Computed values

CoCuSi2 (Pmn21) was studied in DFT-PBE, where its formation energy equals -0.21 eV/atom.